Calculated properties

Crystal & Case & Functional & Remark & Energy change on ligand uptake [eV] \\
\hline
fluorinated alpha-Al2O3(0001), 15.3 F/nm² & reaction Al* + F* + SiCl4(g) → AlCl* + SiFCl3(g) at a top Al atom (originally bonded to 3 O and 3 F), 1.37 nm² supercell & HSE06-D3(BJ)//r²SCAN+rVV10 & not checked against measurements & 0.52 \\
fluorinated anatase TiO2(101) at an F density of 10.3 per nm² & reaction Ti(acac)2* + F* + Hacac(g) → Ti(acac)3* + HF(g) at a top Ti atom (originally bonded to 4 O and 2 F), 1.16 nm² supercell & r²SCAN+rVV10 & not checked against measurements; a state may be metastable; crowded by its periodic images & 0.78 \\
InF3 (01-12) surface & reaction InBr2* + F* + SiBr4(g) → InBr3* + SiFBr3(g) at a top In atom (originally bonded to 6 F), 1.17 nm² supercell & ωB97M-V//r²SCAN+rVV10 & not checked against measurements; a state may be metastable & -0.56 \\
α-AlF3 (01-12) surface with one additional AlF3 unit on it & reaction Al(Me2amd)* + F* + H(Me2amd)(g) → Al(Me2amd)2* + HF(g) (Me2amd = N,N'-dimethylacetamidinate) at the added Al atom (originally bonded to 5 F), 1.92 nm² supercell & RPBE//r²SCAN+rVV10 & not checked against measurements; a state may be metastable & 0.65 \\
fivefold site of ScF3(100) & reaction ScBr* + F* + HBr(g) → ScBr2* + HF(g) at a top Sc atom (originally bonded to 5 F), 1.62 nm² supercell & HSE06-D3(BJ)//r²SCAN+rVV10 & not checked against measurements; a state may be metastable & 0.01 \\
δ-ZnCl2(100) surface & reaction Zn* + NMe3(g) → Zn(NMe3)* at a top Zn atom (originally bonded to 4 Cl), 1.82 nm² supercell & HSE06-D3(BJ)//r²SCAN+rVV10 & not checked against measurements & -0.86 \\
(100)-oriented β-ZrF4 surface & reaction Zr* + THF(g) → Zr(THF)* at a top Zr atom (originally bonded to 6 F), 1.54 nm² supercell & HSE06-D3(BJ)//r²SCAN+rVV10 & not checked against measurements & -1.50 \\
CoCl2 (10-14) surface & reaction Co(CH3)* + Cl* + CH4(g) → Co(CH3)2* + HCl(g) at a top Co atom (originally bonded to 5 Cl), 1.49 nm² supercell & RPBE//r²SCAN+rVV10 & not checked against measurements; another spin state is close in energy; its electronic state is in doubt & 1.01 \\
am-HfO2 with 6.7 F per nm² of surface & reaction Hf* + pyridine(g) → Hf(py)* (py = pyridine) at a top Hf atom (originally bonded to 5 F and 1 O), 1.19 nm² supercell & r²SCAN+rVV10 & not checked against measurements; a state may be metastable; one patch of a glass that a learned potential made; the surface is metastable, as it has a lower form & -1.36 \\
LaCl3 (10-10) surface & reaction La(hfac)2* + Cl* + Hhfac(g) → La(hfac)3* + HCl(g) at a top La atom (originally bonded to 8 Cl), 1.96 nm² supercell & rev-vdW-DF2//r²SCAN+rVV10 & not checked against measurements; a state may be metastable & 0.27 \\
NiCl2(10-14) & reaction Ni* + CNCH3(g) → Ni(CNCH3)* at a top Ni atom (originally bonded to 5 Cl), 1.44 nm² cell & rev-vdW-DF2//r²SCAN+rVV10 & not checked against measurements & -1.17 \\
F-terminated wurtzite ZnO(10-10) with 11.9 F/nm² & reaction Zn(OiPr)* + F* + iPrOH(g) → Zn(OiPr)2* + HF(g) at a top Zn atom (originally bonded to 4 F and 1 O), 1.34 nm² supercell & r²SCAN+rVV10 & not checked against measurements; the surface is metastable, as it has a lower form & 0.00 \\
clean α-Fe2O3(01-12) & reaction Fe(acac)2* + Hacac(g) → Fe(acac)3* + H* (on O) at a top Fe atom (originally bonded to 5 O), 1.35 nm² supercell & HSE06-D3(BJ)//r²SCAN+rVV10 & not checked against measurements; a state may be metastable; crowded by its periodic images & -1.68 \\
CuCl2 (001) surface & reaction Cu* + pyridine(g) → Cu(py)* (py = pyridine) at a top Cu atom (originally bonded to 4 Cl), 1.67 nm² supercell & rev-vdW-DF2//r²SCAN+rVV10 & not checked against measurements; a lower magnetic state may exist; a state may be metastable; its electronic state is in doubt & -0.33 \\
(100)-oriented β-ZrF4 surface & reaction Zr(CH3)3* + F* + Al(CH3)3(g) → Zr(CH3)4* + AlF(CH3)2(g) at a top Zr atom (originally bonded to 6 F), 1.54 nm² supercell & r²SCAN+rVV10 & not checked against measurements & 0.96 \\
MgF2 (110) surface & reaction Mg(CH3)* + F* + CH4(g) → Mg(CH3)2* + HF(g) at a top Mg atom (originally bonded to 5 F), 1.58 nm² supercell & RPBE//r²SCAN+rVV10 & not checked against measurements; a state may be metastable & 3.76 \\